{"formula": "Au(PF3)Cl(cr)", "case": "molecular crystal, orthorhombic, sp. gr. Pnma, 4 f.u. per unit cell", "xc": "r2SCAN-D4//rev-vdW-DF2", "remark": "the same calculation in rev-vdW-DF2 missed its lab check on differences between like compounds", "electronic energy change on sublimation (no vibrational terms) [kJ mol⁻¹]": 89.0, "ΔH_subl at T = 298 K [kJ mol⁻¹]": 84.2, "D4 London dispersion contribution to the sublimation energy (no vibrations) [kJ mol⁻¹]": 32.5}
{"formula": "zinc-blende gallium(III) arsenide", "case": "V_Ga-N_As, charge state -3", "xc": "r²SCAN", "remark": "such values missed their lab check; one k-point can split like atoms by about 0.3 eV", "initial-state E_B(defective) − E_B(pristine) for As 3d, averaged over 3 atoms 3.0 Å from the defect center [eV]": -1.33, "initial-state As 3d BE shift vs. pristine bulk (one atom, 4.0 Å from defect center) [eV]": -0.63, "initial-state E_B(defective) − E_B(pristine) for As 3d, averaged over 3 atoms 4.8 Å from the defect center [eV]": -0.63}
{"formula": "the gas-phase reaction MoO2Br2 + Si(NH2)(OSiH3)3 → MoO2(NH2)Br + SiBr(OSiH3)3", "case": "second reactant: a molecular model of an amino group on oxide; surface modeled: silicon oxynitride", "xc": "r2SCAN-D4//ωB97X-D3(BJ)", "remark": "not checked against measurements; another of the model's groups binds in the highest saddle, which may lie too low", "ΔH‡(298 K) relative to separated reactants on the singlet surface [kJ mol⁻¹]": 32.3}
{"formula": "polar orthorhombic (Pca21) Hf0.5Zr0.5O2 with Ti on 6.25% of the cation sites", "case": "(111) film at -2% biaxial strain, one quasi-random Hf15Zr15Ti2O64 cell, uniform polarization reversal with oxygen crossing the cation planes, through Pbcm", "xc": "r2SCAN+rVV10", "average relative displacement of anions and cations on polarization reversal [Å]": 0.655, "effective charge per anion over the polarization reversal path [e]": -2.03}